{"compound": "OH-terminated α-cristobalite SiO2(101) with 4.9 single Si-OH groups per nm²", "system": "band of the scissor of CH2 bonded to C and N (mixed with the antisymmetric deformation of CH3 bonded to C; one mode per cell) at the reacting site before the step O-Hf(NEtMe)(OH)2* + H2O → O-Hf(OH)3* + HNEtMe (earlier: Hf(NEtMe)4 binds at O-H and loses NEtMe as HNEtMe, then H2O replaces the grafted group's NEtMe with OH, releasing HNEtMe (twice)), simulation cell of 1.6 nm²", "method": "rev-vdW-DF2", "remark": "such values missed their lab check in r2SCAN+rVV10", "vibrational frequency in the harmonic approximation [cm-1]": 1427}